Crystal & Symmetry & System & Method & Remark & Result \\
\hline
tetragonal Pt2CuZn & I4/mmm & - & DFT-PBEsol & - & a-axis length 3.953 angstrom; lattice constant c 6.968 angstrom; density ρ 15.83 g/cm³; average nearest-neighbour interatomic distance 2.635 angstrom; shortest Pt–X distance (X any atom) 2.635 angstrom \\
ε-Ti2N & P4_2/mnm & - & DFT-PBEsol & - & C33 461.0 GPa; C44 149.6 GPa; Poisson's ratio from the Hill-averaged bulk and shear moduli 0.256; longitudinal sound speed in the polycrystalline material 8.794 km s⁻¹; shear sound speed (polycrystalline) 5.039 km s⁻¹; Θ_D (elastic) 727.3 K \\
orthorhombic Sc2AgLi & Cmcm & - & DFT-PBEsol & - & calculated bandgap energy 0.0 eV \\
hexagonal YOs3B2 & P6/mmm & - & AM05 & - & D(E) averaged from about 0.2 eV below to about 0.2 eV above E_F 0.540 states/eV per atom \\
NbW2Mo4 & C2/m & at 8 GPa & r2SCAN+rVV10 & - & D(E) averaged from about 0.2 eV below to about 0.2 eV above E_F 0.444 states/eV per atom \\
tetragonal Fe5CoPd2Ni2 & P4/mmm & -1% isotropic strain within the (001) plane & DFT-PBEsol & - & (001) out-of-plane strain 1.417 % \\
BaSrNi2Rh4In8 & P2/m & on the lattice of BaSrIr2Rh4In8 & DFT (r2SCAN) & - & average nearest-neighbour interatomic distance 2.810 angstrom; ⟨d⟩ from the Ni site to its 14 NNs 2.921 angstrom \\
orthorhombic ordered In0.8Al0.2P0.8Sb0.2 & Imm2 & - & SevenNet-l3i5 (machine-learned potential) & - & compression modulus 59 GPa \\
trigonal ZnBi2 & P-3m1 & - & vdW-DF2 & - & compression modulus 21 GPa \\
rhombohedral Ag3Mn3VTe8 & R-3m & - & HLE17 & - & calculated bandgap energy 0.0 eV \\
monoclinic Fe2PdMn6 & C2/m & +1.6% isotropic strain within the (001) plane & DFT-PBEsol & not the ground state; doubtful & D(E) averaged from about 0.2 eV below to about 0.2 eV above E_F 1.228 states/eV per atom; DOS spin polarization near E_F 3.83 %; maximum site-projected spin moment 2.105 μB; E_strain 6.608 meV per atom; average in-plane stress (tensile positive) 5.764 GPa \\
antifluorite Li2Se & Fm-3m & - & MACE-MPA-0 (machine-learned potential) & - & longitudinal sound speed in the polycrystalline material 5.083 km s⁻¹; shear sound speed (polycrystalline) 3.117 km s⁻¹; Θ_D (elastic) 387.6 K \\